Computed values

Crystal & Space group & Case & Functional & Remark & Result & measured \\
\hline
2H-silicon carbide & - & (10-10) plane strained biaxially by -1.2% & GFN1-xTB (tight binding) & - & hole mass (harmonic mean over directions) 1.095 m_e; energy relative to the unstrained cell 4.791 meV/atom; mean in-plane stress, positive in tension -5.722 GPa & unstrained SiC (alpha, wurtzite, P63mc): hole mass 1 m_e (300 K) \\
LaLuO3 & R-3c & - & PBE & - & hole mass (harmonic mean over directions) 0.876 m_e & - \\
La2ScAlO6 & P4/mmm & at the lattice parameters of La2LuAlO6 & PBEsol & doubtful & hole mass (harmonic mean over directions) 0.771 m_e & - \\
In7AlP7As & Pm & (001) plane strained biaxially by +0.5% & PBEsol & - & hole mass (harmonic mean over directions) 0.136 m_e; energy relative to the unstrained cell 0.526 meV/atom; mean in-plane stress, positive in tension 0.690 GPa & - \\
CdScInO4 & R3m & +3% uniaxial deformation along [0001], cell otherwise fixed & RPBE & - & hole mass (harmonic mean over directions) 2.409 m_e & - \\
La3Y3TaNbO14 & P1 & +1.6% biaxial strain in the (001) plane, other dimensions held & PBEsol & - & hole mass (harmonic mean over directions) 1.968 m_e; energy relative to the unstrained cell 5.421 meV/atom; mean in-plane stress, positive in tension 4.108 GPa & - \\
laurite (ruthenium disulphide) & - & - & PBEsol & - & hole mass (harmonic mean over directions) 0.945 m_e & - \\
YAgOS & R3m & - & PBEsol & - & hole mass (harmonic mean over directions) 0.518 m_e & - \\
zirconium titanate & P-4m2 & - & r2SCAN+rVV10 & doubtful & hole mass (harmonic mean over directions) 1.624 m_e & - \\
SrZn2P2 & P-3m1 & - & LDA & - & hole mass (harmonic mean over directions) 0.205 m_e & - \\
CaCdAsBr & Pmm2 & pressurized to 1 GPa & r2SCAN & doubtful & hole mass (harmonic mean over directions) 1.971 m_e & - \\
AlB3N4 & Imm2 & at 1.5 GPa & PBE+D3(BJ) & doubtful & hole mass (harmonic mean over directions) 1.145 m_e & - \\
PbHfO3 & I4/m & - & PBE & - & hole mass (harmonic mean over directions) 1.117 m_e & - \\
SnPbO2 & Cmc21 & - & r2SCAN & - & hole mass (harmonic mean over directions) 1.299 m_e & - \\
Sc2InAlO6 & P-6m2 & - & r2SCAN & - & hole mass (harmonic mean over directions) 1.417 m_e & - \\
elpasolite cesium silver antimony chloride & - & +2% biaxial strain parallel to (110), zero out-of-plane strain & PBEsol & - & hole mass (harmonic mean over directions) 0.388 m_e; energy relative to the unstrained cell 4.252 meV/atom; mean in-plane stress, positive in tension 1.197 GPa & - \\
cubic BaTiO3 & Pm-3m & +2% uniaxial strain along [111] & PBE & doubtful & hole mass (harmonic mean over directions) 1.164 m_e & - \\
Sc2GeSiO7 & Cm & - & revTPSS & doubtful & hole mass (harmonic mean over directions) 2.960 m_e & - \\
CaCo2HfO6 & R32 & - & PBEsol & doubtful: the gap is so narrow that the bands may be inverted & hole mass (harmonic mean over directions) 1.940 m_e & - \\
HgPbSe2 & P3m1 & - & PBE+D3(BJ) & - & hole mass (harmonic mean over directions) 0.519 m_e & - \\
HfPN3 & Amm2 & - & r2SCAN & doubtful & hole mass (harmonic mean over directions) 0.894 m_e & - \\
alpha-vanadia & Pmmn & - & RPBE & - & hole mass (harmonic mean over directions) 3.038 m_e & - \\
Si2GeO6 & C2 & +0.8% biaxial strain in the (001) plane & rev-vdW-DF2 & doubtful & hole mass (harmonic mean over directions) 3.271 m_e & - \\
Sc2Ge2Te5 & P-3m1 & - & LDA & - & hole mass (harmonic mean over directions) 0.814 m_e & - \\